Computed values

rhombohedral Au3Y2Ca2 (space group R-3m), (0001) facet, 16.3 Å thick; LDA; surface energy σ: 1.19 J/m^2
tetragonal Zn2CuPd (space group P4/mmm), Ag_Pd, 1 in every 8 substituted; BEEF-vdW; electronic density of states near the Fermi level (within about 0.4 eV): 0.323 states/eV per atom
rhombohedral SnGeO3 (space group R-3); LDA; optical transition energy (median): 6.550 eV
monoclinic Bi2La4AsN2 (space group C2/m), (010) facet, 8.3 Å thick; HSE06; valence band maximum below the vacuum level: 3.04 eV
RbLiCl2 (space group P4/nmm), neutral Cl interstitial, 32-atom cell, from the pure elements; r2SCAN+rVV10 (remark: doubtful: it includes the strain energy of another functional's geometry); E_form: 0.89 eV
monoclinic InScYN3 (space group C2), V_In× (site 2 of 2), supercell of 48 atoms; r²SCAN; calculated width of the largest electronic gap close to EF: 2.111 eV; calculated energy gap between occupied and unoccupied states: 0.000 eV
Ca9Bi3N2 (space group P-3m1); r²SCAN; electronic density of states near the Fermi level (within about 0.4 eV): 0.373 states/eV per atom
α-BiLi, (110) facet, 7.1 Å thick; optB86b-vdW (remark: doubtful); work function φ: 4.37 eV
NaZnSO4F (space group C2/c); r2SCAN0; calculated width of the largest electronic gap close to EF: 7.811 eV; calculated energy gap between occupied and unoccupied states: 7.811 eV
La8Al2Ge (space group C2/m); rMS-RPBEl (remark: doubtful: it includes the strain energy of another functional's geometry); formation enthalpy: -0.30 eV/atom
hexagonal Zn3La4Si5 (space group P-6m2), Ga_Zn (site 1 of 2), 1 in every 9 substituted; r2SCAN+SOC; electronic density of states near the Fermi level (within about 0.4 eV): 0.408 states/eV per atom
WN2 (space group Fd-3m), Nb substituting for W, 1 in 8; r2SCAN+D3(BJ)-ATM; ΔE_sub: 0.42 eV